Simulation summary

Li3SeO4F [P-43m] | WC | atomic volume 11 A^3/atom
Ag₂CdSnS₂Se₂ [Fmm2, No. 42] | r2SCAN | atomic volume 26 A^3/atom
SrCuO₆I [P312, No. 149], under uniaxial strain of +1.5% in the [11̄00] direction, other dimensions fixed | PBEsol+SOC | magnetic moment per atom 0.2 μ_B/atom
Pd2Ag2Al [I4/mmm] | EAM (force field) (remark: doubtful: it relaxed to a cell whose proportions differ from the given one's by over 8%) | lowest zone-center optical phonon frequency (negative if imaginary) 63.82 cm⁻¹
Li2PtH6 [Fm-3m], +3.6% biaxial strain in the (001) plane, other dimensions held | TPSSh | theoretical minimum direct energy gap 5.405 eV
Ca₂VO₃ [Immm, No. 71], uniaxial strain ε = -0.8% along [010] | PBEsol | atomic volume 12 A^3/atom
Ti₂C [P4₂/mnm, No. 136] | optB86b-vdW | electronic DOS in a window of about ±0.2 eV centered on the Fermi energy 0.700 states/eV per atom
Ca₂Bi₂O₇ [C2/m, No. 12] | r2SCAN+D3(BJ) (remark: doubtful) | directionally averaged hole effective mass (harmonic mean) 2.565 m₀
Cd₂Zn₃S₂Te₃ [R3m, No. 160], (0001) biaxial strain, ε_∥ = +2.4%, ε_⊥ = 0 | HSE06 | theoretical band gap 1.0 eV
BeMgCd₂Te₄ [P4̄2m, No. 111] | DD-r2SCANH | theoretical band gap 2.7 eV
Y₃IrCu₂Al₃ [P6̄2m, No. 189] | HSE06 | theoretical band gap 0.0 eV
NbCo₂Pt [Fm3̄m, No. 225] | HSE03 | theoretical band gap 0.0 eV
CaMg₃Sb₂N₆ [P1, No. 1] | r2SCAN | total (electronic + ionic) dielectric constant 9
Cd₂SnPbGe₂P₂As₂ [P1, No. 1], (100)-plane biaxial strain: -1.6% | r2SCAN | theoretical band gap 0.0 eV
NbO [Pm-3m], -0.5% uniaxial strain along [111] | r2SCAN | product of resistivity and electron mean free path along the c direction 11.08 10⁻¹⁶ Ω m² | E(ε) − E(0) 0.308 meV/atom | uniaxial stress (+ tensile, − compressive) -1.577 GPa
Rb₃K₃TeS₂Se₃ [R3, No. 146], uniaxial strain ε = +1.5% along [11̄00] | r2SCAN | atomic volume 37 A^3/atom